Calculated properties

We ran r2SCAN+rVV10 on RbAlF4 (No. 127) and found that its mass per unit volume is 3.89 g/cc, its energy relative to competing phases is -28 meV/atom and its cohesive energy Ec is 5.05 eV/atom.
When CsCr5Se8 (C2/m) is calculated with r2SCAN, the electron effective mass is 1.35 mₑ.
When Ti4VO5 (No. 12) (without spin polarization) is calculated with r2SCAN, the volume per atom is 10 Å^3/atom.
We ran r2SCAN on VAs2 (No. 12) and found that its enthalpy of formation is -0.4 eV/atom.